Simulation summary

Hf₃BN₂ (space group No. 71), neutral N vacancy, N-rich
functional: r²SCAN
formation energy: 3.69 eV

CuZn2GaTe4 (space group I-42m), neutral Cu vacancy, Cu-rich
functional: r²SCAN
formation energy: 0.42 eV

Cu₃AlSe₄ (space group No. 121), neutral Cu vacancy, Cu-rich
functional: r²SCAN
formation energy: 1.32 eV

Ag₂CdGeTe₄ (space group No. 82), neutral Te vacancy, Te-rich
functional: r²SCAN
formation energy: 1.57 eV

LaAuSb₂ (space group No. 129), neutral La vacancy, La-rich
functional: r2SCAN+rVV10
formation energy: 5.13 eV

SrGaGe₂ (space group No. 164), neutral Ga vacancy, Ga-rich
functional: r2SCAN+rVV10
formation energy: 1.26 eV

SmPdSn (space group No. 62), neutral Pd vacancy, Pd-rich
functional: r²SCAN
formation energy: 2.05 eV

CaAg3Ga2 (space group Cmmm), neutral Ca vacancy, Ca-rich
functional: r²SCAN
formation energy: 2.72 eV